DFT results

crystal & symmetry & case & theory & remark & result \\
\hline
pristine W(110) & - & ordered monolayer of the phosphonic acid C18H39O3P (R-PO(OH)2 → RPO3H* + ½ H2, R = octadecyl), 3.54 molecules/nm², 1 per cell & rev-vdW-DF2 & this kind of calculation missed its lab check; such changes were mostly too negative & change in work function on coating -2.14 eV \\
Mo & Im$\bar{3}$m & P adatom on the (110) surface, P line density of one atom per 8.1 Å of ledge, unreconstructed vicinal (5 4 $\bar{1}$) face with ledges along [1$\bar{1}$1] and terraces 11.5 Å across & r²SCAN+rVV10 on rescaled PBEsol geometries & this method missed its lab check & binding energy to the step (from its best terrace site to its best step site, positive if it gathers at steps) 0.32 eV; change in the step energy per length (on moving the P from the terrace to the step) -40 meV/Å; log10 of the ratio of its best step site's occupancy to its best terrace site's (dilute Boltzmann estimate at 25 °C) 5.5; log10 of the ratio of its best step site's occupancy to its best terrace site's (dilute Boltzmann estimate at 200 °C) 3.5; log10 of the ratio of its best step site's occupancy to its best terrace site's (dilute Boltzmann estimate at 400 °C) 2.4 \\
amorphous indium gallium oxide (In:Ga = 1:1 in atomic ratio) with interstitial fluorine & - & site where it relaxes to a fluoride ion in the -1 charge state, F coordinated to two Ga (2.00, 2.13 Å) and one In (2.31 Å), Fermi level at the CBM, referenced to ½F$_{2}$ & r2SCAN meta-GGA & a learned potential made the glass; not checked against measurements; one site in one model; includes a lasting rearrangement of the glass & formation energy (charge -1) -3.08 eV \\
HfO$_{2}$:La (6.25 cat%) in the monoclinic P21/c phase with compensating V_O on 1.56% of sites & - & in-plane cell vectors of the polar phase's (111) plane scaled by -3% biaxial strain, own orientation of lowest energy, one special quasi-random Hf$_{30}$La$_{2}$O$_{63}$ cell & DFT (PBEsol) & not checked against measurements & longest edge of the pseudocubic cell 5.303 Å \\
monoclinic ZrO2 & P21/c & Si on Zr's site next to Si on Zr's site, charge -1, spin 1/2, about C1 symmetry, nucleus: Zr with 7 O at 2.02 to 2.29 Å, 3.26 Å from the atom with the most spin & DD-PBE0 on HSE06 geometries & not checked against measurements; this charge is never the stable one & quadrupole coupling eQVzz/h of ⁹¹Zr 23.4 MHz \\
reaction Ir(hfac)(CO)2* → Ir(hfac)(CO)* + CO* on Ir(211) precovered with 1.1 hfac per nm² & - & 1.82 nm² cell, hfac: hexafluoroacetylacetonate & harmonic transition-state theory on optB88-vdW//rev-vdW-DF2 & the same calculation in rev-vdW-DF2 missed its lab check on clean surfaces' barriers; may be too fast, as any rise to the separated fragments isn't counted & log10 of the forward rate constant in s⁻¹ (200 °C) 12.6; log10 of the forward rate constant in s⁻¹ (300 °C) 12.7; log10 of the forward rate constant in s⁻¹ (400 °C) 12.7; log10 of the reaction probability per collision from the gas (300 °C, if the layer doesn't block it) 0.0 \\
reaction Mo((CH3)3CN)2(N(CH3)2)2(g) + 5 SiHCl3(g) → MoSi2(s) + 3 SiCl4(g) + 2 CH3C(CH2)CH3(g) + 4 HCN(g) + 6 H2(g) + 3 HCl(g) & - & - & optB88-vdW//rev-vdW-DF2 & this method missed its lab check, putting depositions too far uphill & electronic reaction energy 10.13 eV; reaction free energy with each gas at 1 bar (200 °C) 0.91 eV; reaction free energy with each gas at 1 bar (300 °C) -0.69 eV; reaction free energy with each gas at 1 bar (400 °C) -2.29 eV \\
non-crystalline In–Ga–Zn oxide with [In]:[Ga]:[Zn] = 3:2:1 & - & O atom (bonded to 2 In and 1 Ga; 3.08 Å from the defect) at interstitial H (charge +1; as a hydroxyl; nearest metals Ga at 2.4 Å, In at 2.5 Å, In at 2.8 Å, In at 2.9 Å and In at 3.0 Å) & r2SCAN meta-GGA & not checked against measurements; a learned potential made the glass; without the cell's charged background, about 0.2 eV higher per unit of positive charge; with the core hole its sign may differ & initial-state O 1s binding-energy shift (relative to its element's mean in the defect-free film) -0.19 eV; initial-state O 1s binding-energy shift (relative to the same atom without the defect) 0.12 eV \\
NiSi$_{2}$ & Fm$\bar{3}$m & O in an interstitial position ($\mathrm{O_{i}}$), O$_{2}$ partial pressure of 1 bar, provided no compound precipitates & r²SCAN+rVV10 on rescaled r²SCAN geometries & not checked against measurements; beyond the dilute limit, so only a formal value & log10 of the solubility in O atoms per host atom (100 °C) 10.0; log10 of the solubility in O atoms per host atom (400 °C) 3.7; log10 of the solubility in O atoms per host atom (800 °C) 0.9 \\
polar Pca2₁ phase of HfO$_{2}$ with 3.12 cat.% Sc and 3.12 cat.% P & - & zero stress, single Hf$_{30}$ScPO$_{64}$ SQS cell, homogeneous polarization switching with polar and spacer layers interchanged & r²SCAN+rVV10 & not checked against measurements; another path to the same state is lower & switching barrier 87.6 meV per formula unit \\
amorphous Ga-Zn-O with Ga:Zn = 1:5 & - & O atom (of a hydroxyl; neighbours Zn at 2.01 Å (which has 4 O), Zn at 2.09 Å (4 O), Zn at 2.18 Å (4 O); H at 0.969 Å; 0.97 Å from the defect) at interstitial H (charge +1; as a hydroxyl; nearest metals Zn at 2.6 Å, Zn at 2.7 Å, Zn at 2.8 Å, Zn at 3.0 Å and Zn at 3.0 Å), 1 eV broadening, energies calibrated against the measured ZnO peak & r²SCAN with half a core hole & such values missed their lab check; a learned potential made the glass; includes a lasting rearrangement of the glass & onset of the O K-edge absorption (where the cross-section reaches 0.25 Mb) 533.92 eV; centroid of the O K-edge absorption (over 528 to 548 eV) 539.85 eV; peak energy of the O K-edge absorption (1st of 2 peaks) 538.4 eV; peak energy of the O K-edge absorption (2nd of 2 peaks) 544.5 eV \\
sapphire (Al$_{2}$O$_{3}$) & - & Te-on-O substitution (TeO), N↑ − N↓ equivalent to 1 μB at q = +1 and 0 μB at q = 0 & HSE06 hybrid DFT & such values missed their lab check & relaxation energy (charge +1, from the geometry of charge 0) 1.29 eV; Huang Rhys factor (charge +1, from the geometry of charge 0) 29; effective phonon energy (charge +1, along the +1/0 configuration coordinate) 35 meV; relaxation energy (charge 0, from the geometry of charge +1) 1.40 eV; Huang Rhys factor (charge 0, from the geometry of charge +1) 33; effective phonon energy (charge 0, along the +1/0 configuration coordinate) 34 meV \\
C$_{2}$H$_{4}$ on the chlorinated monoclinic HfO$_{2}$($\bar{1}$11) slab, terminal Cl at 2.3 nm⁻² and bridging Cl at 6.9 nm⁻² & - & molecular adsorption, coverage 0.76 nm⁻² & rev-vdW-DF2//r²SCAN+rVV10 & not checked against measurements & adsorption energy (negative if bound) -0.23 eV \\
wurtzite GaN & P63mc & B on Ga's site next to B on Ga's site, charge +1, C1 symmetry, atom: the defect's B with the longer distance to its nearest N, with 4 N as neighbours & r2SCAN meta-GGA & further local modes may be missing & single-atom (Einstein) wavenumber (stiffest axis, with all other atoms held) 697 cm-1; single-atom (Einstein) wavenumber (middle axis, with all other atoms held) 638 cm-1; single-atom (Einstein) wavenumber (softest axis, with all other atoms held) 599 cm-1 \\
dissociation SiH$_{2}$Cl$_{2}$* → SiH$_{2}$Cl* + Cl* on the mixed Ru/Si-terminated RuSi(110) surface (CsCl structure) precovered with 6.2 CO per nm² & - & supercell area of 0.97 nm² & harmonic transition-state theory on optB88-vdW//rev-vdW-DF2 & the same calculation in rev-vdW-DF2 missed its lab check on clean surfaces' barriers; the surface itself rearranges & log10 of the backward rate constant in s⁻¹ (300 °C, per site at unit coverages) 3.4 \\
bond-breaking step that turns adsorbed Hf(NH)Cl$_{2}$ into adsorbed HfNCl$_{2}$ plus hydrogen adatom on Hf/N-terminated HfN(100) & - & - & r²SCAN+rVV10//rev-vdW-DF2 & the same calculation in rev-vdW-DF2 missed its lab check; the barrier may be too low, as DFT didn't follow the whole path & activation barrier from the adsorbed reactant 1.02 eV \\
otherwise chlorine-terminated Ge(001) 2x1 surface & - & reaction SiHCl3(g) → SiCl3* + H* (dissociative adsorption) at the two atoms of one dimer (bare Ge and bare Ge), 2.56 nm² supercell & transition-state theory on r²SCAN+rVV10 & this method missed its lab check on barriers & log10 of the rate of crossing the barrier in s⁻¹ (from the gas at 1 Torr, per free site, 300 °C) -2.1; log10 of the rate of crossing the barrier in s⁻¹ (from the gas at 1 Torr, per free site, 400 °C) -1.6; log10 of the rate of crossing the barrier in s⁻¹ (from the gas at 1 Torr, per free site, 500 °C) -1.3; log10 of the rate constant of crossing the barrier in s⁻¹ (from the adsorbed state, 300 °C) 3.8; log10 of the rate constant of crossing the barrier in s⁻¹ (from the adsorbed state, 400 °C) 5.0; log10 of the rate constant of crossing the barrier in s⁻¹ (from the adsorbed state, 500 °C) 6.0 \\
low-density a-InGaZnO$_{4}$ (ρ = 4.75 g/cm³) & - & In atom (neighbours O at 2.05, 2.11, 2.19, 2.23 and 2.34 Å; H at 2.13 Å; nearest metal Zn at 3.01 Å; 2.13 Å from the defect) at an O vacancy holding one H (charge 0; as H on metal; the missing O was bonded to 2 In and 1 Zn; nearest metals In at 2.1 Å, Zn at 2.2 Å, In at 2.4 Å, Ga at 3.1 Å and Ga at 3.8 Å) & LAK on r²SCAN geometries & not checked against measurements; a learned potential made the glass; it may ionize in a larger cell; the isotropic part lacks core polarization; this form is never the stable one in HSE06 & isotropic ¹¹⁵In hyperfine coupling 135 MHz; principal ¹¹⁵In hyperfine value (smallest in size) 127 MHz; principal ¹¹⁵In hyperfine value (middle in size) 127 MHz; principal ¹¹⁵In hyperfine value (largest in size) 151 MHz \\
Sc(CH3C(O)CHC(CH2)O)(acac) adsorbed on Sc/Si-terminated ScSi(010) (axes c < a < b) & - & acac: acetylacetonate & rev-vdW-DF2 & this method missed its lab check & formation energy (against Sc(s), CH4(g), H2O(g) and H2(g)) 1.62 eV \\
neutral Sc–O bond hydrolysis in ScF$_{2}$(H$_{2}$O)–OSc(OH)$_{2}$(H$_{2}$O) (Sc$_{2}$O$_{3}$ cluster model) in water & - & microsolvated by 3 additional waters, hydrolysis in pure water & ωB97M-V/SMD//B3LYP-D4 & this method missed its lab check; includes the metal's uptake of water; the metal may hold too few waters; forms with a further bridge, which can be much lower, were left out & electronic energy of the transition state relative to the separated reactants (Sc-O breaks) -105.1 kJ/mol \\
Re & P63/mmc & Ca migration by the vacancy mechanism, on Re's site, paired with a vacancy of Re & RPBE on r²SCAN geometries & not checked against measurements; may not be converged with the cell's size & solute-vacancy binding energy (positive if they attract) 1.06 eV \\
amorphous In-Ga oxide (In:Ga = 1:5) & - & Ga atom (bonded to 4 O; to 5 O without the defect; 2.36 Å from the defect) at an O vacancy holding two H (charge 0; as two H on metals; the missing O was bonded to 1 In and 2 Ga; nearest metals Ga at 2.0 Å, In at 2.0 Å, Ga at 2.4 Å, Ga at 3.0 Å and Ga at 3.2 Å) & HSE06 on r²SCAN geometries & such values missed their lab check; a learned potential made the glass & quadrupole coupling C_Q of ⁷¹Ga 42.8 MHz \\
4H-SiC(11$\bar{2}$0) with 3.7 HCl nm⁻² adsorbed on the initially clean surface & - & reaction HCl(g) → HCl(surface, split or whole), 1.07 nm² supercell & r²SCAN+rVV10 & this method missed its lab check on metals & mean reaction energy (from zero up to this coverage) -3.59 eV; mean reaction energy (from 0.9 per nm² up to this coverage) -3.63 eV \\
amorphous Ga-Zn-O with Ga:Zn = 5:1 & - & Ga atom (bonded to 4 O; 2.58 Å from the defect) at an O vacancy (charge +2; the missing O was bonded to 3 Ga; nearest metals Ga at 2.1 Å, Ga at 2.6 Å, Ga at 2.7 Å, Ga at 2.9 Å and Ga at 3.8 Å) & LAK on r²SCAN geometries & such values missed their lab check; a learned potential made the glass; includes a lasting rearrangement of the glass & quadrupole coupling C_Q of ⁷¹Ga -34.7 MHz \\
orthorhombic MgZnO$_{2}$ (Pmc2₁) doped with Si at 3.12% of the Zn sites, i.e. 6.6×10²⁰ Si per cm³ & - & periodically doped ordered alloy, neutral impurities, r2SCAN cell parameters from before doping & r2SCAN meta-GGA & not checked against measurements & change from spin-orbit coupling in the Fermi level's depth in the band (undoped host with as many electrons in rigid bands) 0.000 eV \\
SiF4 adsorbed on hydroxylated β-Ga2O3(010), with 5.8 terminal OH and 5.8 bridging OH per nm² & - & coverage 0.73 per nm², intact & RPBE-D3//r²SCAN+rVV10 & not checked against measurements; a bond of the surface opens & adsorption energy (negative if bound) -1.25 eV \\
near-interface Si dangling bond (two C and one O back-bonds) at SiO$_{2}$/3C-SiC(001) & - & 0.7 Å into the 3C-SiC from interface 1 & r2SCAN meta-GGA & one site in one model; one charge is only metastable; the same calculation in HSE06 failed its lab check & transition level above valence band of 3C-SiC (0/-1) 2.51 eV \\
HfZrO4 & Pc & Ag on Hf's site, net spin 1 μB at charge 0 and 0 μB at charge -1 & r2SCAN meta-GGA & such values missed their lab check & emission width at 0 K (electron capture at charge 0) 0.48 eV \\
CH3N(CH3)CH2CH2N adsorbed on Co/Si-terminated CoSi2(110) & - & - & RPBE//rev-vdW-DF2 & the same calculation in rev-vdW-DF2 missed its lab check & formation energy (against CH4(g), NH3(g) and H2(g)) 4.55 eV \\
α-cristobalite SiO$_{2}$(101) with 4.9 OCH$_{3}$ per nm² & - & etch step (*O)3Si(OCH3) + H2O(g) → (*O)3Si(OH) + CH3OH(g) (H2O replacing OCH3), cell area 1.63 nm² & HSE06-D3(BJ)//r²SCAN+rVV10 with a ωB97M-V cluster correction & not checked against measurements & adsorption energy before reaction (negative if bound) -0.42 eV; reaction energy (from the separated reactants to the separated products) 0.18 eV; reaction energy (from the separated reactants to the adsorbed products, before desorption) -0.19 eV; desorption energy of the gaseous product 0.37 eV \\
bare anatase TiO2(101) & - & C atom (bonded to 3 H and Si; one of 3 alike) of intact adsorbed SiMe3(OMe), coverage 0.86 per nm² & PBEsol ΔSCF on r²SCAN+rVV10 geometries & its lab check passed, but had no case like this & core-level C 1s binding energy (from the vacuum level of the adsorbate-free surface, calibrated to one measured line) 290.03 eV \\
CH$_{2}$C(O)CHC(C)O* dissociation into CH$_{2}$C(O)CHCO* and C* on Rh(100) & - & - & harmonic transition-state theory on RPBE//rev-vdW-DF2 & - & log10 of the forward rate constant in s⁻¹ (200 °C) 3.0; log10 of the forward rate constant in s⁻¹ (300 °C) 4.8; log10 of the forward rate constant in s⁻¹ (400 °C) 6.1; log10 of the backward rate constant in s⁻¹ (300 °C, per site at unit coverages) -0.7 \\